Simulation summary

[rev-vdW-DF2//r2SCAN+rVV10] MgCp2 adsorbed on amorphous InGaZnO4 with 6.9 OH per nm², coverage 0.86 per nm², intact (remark: not checked against measurements; partly dissociated, with a bond stretched by over 18%; one small patch, and a learned potential made the glass; the surface is metastable, as it has a lower form; a bond of the surface opens): E_slab+ads − E_slab − E_ads,free = -1.80 eV
[r2SCAN+rVV10] TaCl5 adsorbed on α-quartz SiO2(0001) with 9.7 geminal silanols per nm², coverage 0.70 per nm², intact (remark: this method missed its lab check): E_slab+ads − E_slab − E_ads,free = -1.03 eV
[RPBE-D3//r2SCAN+rVV10] BiMe3 adsorbed on hydroxylated α-Al2O3(0001), with 15.3 bridging OH per nm², coverage 0.73 per nm², intact (remark: not checked against measurements): E_slab+ads − E_slab − E_ads,free = -0.59 eV
[r2SCAN+rVV10//rev-vdW-DF2] EtCpH adsorbed on Ni/Si-terminated NiSi(010) (axes b < a < c), EtCpH: 1-ethylcyclopentadiene (remark: the same calculation in rev-vdW-DF2 missed its lab check): chemisorption or physisorption energy (negative if bound) = -2.84 eV, E_f (vs. CH₄(g), H₂(g)) = 5.18 eV
[optB88-vdW//rev-vdW-DF2] TaCl₄ adsorbate on TaSi₂(101̄2), Si-terminated (remark: the same calculation in rev-vdW-DF2 missed its lab check; some starts fell apart, so it may be short-lived): chemisorption or physisorption energy (negative if bound) = -2.40 eV, formation energy referenced to solid Ta and gas-phase HCl and H₂ = -4.98 eV
[vdW-DF2] SiH3(NMe2) adsorbed on Mo(110), with half a layer of O in threefold hollows (2×1), not dissociated, surface concentration 0.89E14 cm-2 (remark: not checked against measurements; at best metastable, as a reacted form is lower in r2SCAN+rVV10): E_slab+ads − E_slab − E_ads,free = -0.69 eV
[RPA@PBEsol//r2SCAN+rVV10] H₂O/AlN(0001) with NH₂ and NH₃ on the top-layer Al atoms in a 3:1 ratio, not dissociated, surface concentration 1.00E14 cm-2 (remark: not checked against measurements; the slab has an unscreened polarization field): E_slab+ads − E_slab − E_ads,free = -0.24 eV
[r2SCAN+rVV10] AlCl3 adsorbed on β-Si3N4(0001) with 6.0 NH2 and 6.0 NH per nm², coverage 0.67 per nm², intact (remark: not checked against measurements; counts from the monomer, though the vapour can be largely dimers): E_slab+ads − E_slab − E_ads,free = -2.40 eV
[r2SCAN+rVV10] CF₄ adsorbed on H-terminated Si(100)-(2×1) with one H per dimer atom, not dissociated, surface concentration 0.85E14 cm-2 (remark: not checked against measurements): E_slab+ads − E_slab − E_ads,free = -0.18 eV
[r2SCAN+rVV10//rev-vdW-DF2] atomic F adsorbate on the Si-terminated IrSi(011) slab (axis setting b < a < c) (remark: the same calculation in rev-vdW-DF2 missed its lab check): chemisorption or physisorption energy (negative if bound) = -5.49 eV, E_f (vs. HF(g), H₂(g)) = -1.82 eV
[RPBE-D3//r2SCAN+rVV10] NH₃ on a 2×2 GaAs(100) surface terminated in As dimers, one H per dimer, not dissociated, surface concentration 0.78E14 cm-2 (remark: not checked against measurements): E_slab+ads − E_slab − E_ads,free = -0.30 eV
[RPBE//rev-vdW-DF2] NH₃ adspecies on the Si termination of C54 TiSi₂(111) (remark: the same calculation in rev-vdW-DF2 missed its lab check): chemisorption or physisorption energy (negative if bound) = -0.23 eV
[vdW-DF2] phenol adsorbed on bare Rh(111), not dissociated, surface concentration 1.01E14 cm-2 (remark: the same calculation in r2SCAN+rVV10 missed its lab check): E_slab+ads − E_slab − E_ads,free = -0.74 eV
[r2SCAN+rVV10] Sn(NMe2)4 adsorbed on Ru(0001), with a full layer of H in fcc hollows, coverage 0.99 per nm², intact (remark: not checked against measurements; at best metastable, as a reacted form is lower in r2SCAN+rVV10): E_slab+ads − E_slab − E_ads,free = -1.05 eV
[rev-vdW-DF2//r2SCAN+rVV10] NbCl₅ adsorbed on the fluorinated m-HfO₂(1̄11) surface with a surface F density of 18.3 nm⁻², not dissociated, surface concentration 0.76E14 cm-2 (remark: not checked against measurements; partly dissociated, with a bond stretched by over 18%; the surface is metastable, as it has a lower form; a bond of the surface opens): E_slab+ads − E_slab − E_ads,free = -1.01 eV
[RPBE-D3//r2SCAN+rVV10] benzotriazole adsorbed on a free monolayer of MoS2, not dissociated, surface concentration 0.72E14 cm-2 (remark: not checked against measurements): E_slab+ads − E_slab − E_ads,free = -0.65 eV